Within LDA, Cl2Ir2OS in Pm (remark: doubtful: the cell and its end members may not have kept one structure) is found to have a mixing energy relative to IrSCl and IrOCl in the P3m1 structure of 12.75 meV/atom.